Calculations on CaAuBi [F-43m] (temperature: 300, doping: 20) with scattering in proportion to the density of states in r2SCAN with spin-orbit coupling yield a thermopower at 300 K for electron doping of 10²⁰ cm⁻³ in the DOS scattering model of -21 uV/K and a p-type Seebeck coefficient S (10²⁰ cm⁻³, 300 K, DOS-proportional scattering) of -20 uV/K.
Calculations on CaAuSb [F-43m] (temperature: 300, doping: 20) with scattering in proportion to the density of states in r2SCAN with spin-orbit coupling yield a thermopower at 300 K for electron doping of 10²⁰ cm⁻³ in the DOS scattering model of 72 uV/K and a p-type Seebeck coefficient S (10²⁰ cm⁻³, 300 K, DOS-proportional scattering) of 7 uV/K.
Calculations on Li2TbTl [Fm-3m] (temperature: 300, doping: 20) with scattering in proportion to the density of states in r2SCAN with spin-orbit coupling yield a thermopower at 300 K for electron doping of 10²⁰ cm⁻³ in the DOS scattering model of 8 uV/K and a p-type Seebeck coefficient S (10²⁰ cm⁻³, 300 K, DOS-proportional scattering) of 12 uV/K.
With scattering in proportion to the density of states in r2SCAN with spin-orbit coupling, we obtain for KCuZrTe3 [Cmcm] (temperature: 300, doping: 20) a thermopower at 300 K for electron doping of 10²⁰ cm⁻³ in the DOS scattering model of -8 uV/K and a p-type Seebeck coefficient S (10²⁰ cm⁻³, 300 K, DOS-proportional scattering) of 72 uV/K.
With scattering in proportion to the density of states in r2SCAN with spin-orbit coupling, we obtain for Sr2ZnN2 [I4/mmm] (temperature: 300, doping: 20) a thermopower at 300 K for electron doping of 10²⁰ cm⁻³ in the DOS scattering model of -38 uV/K and a p-type Seebeck coefficient S (10²⁰ cm⁻³, 300 K, DOS-proportional scattering) of 159 uV/K.
Calculations on RbLiCd2Bi2 [P-3m1] (temperature: 300, doping: 20) with scattering in proportion to the density of states in r2SCAN with spin-orbit coupling yield a thermopower at 300 K for electron doping of 10²⁰ cm⁻³ in the DOS scattering model of -6 uV/K and a p-type Seebeck coefficient S (10²⁰ cm⁻³, 300 K, DOS-proportional scattering) of 82 uV/K.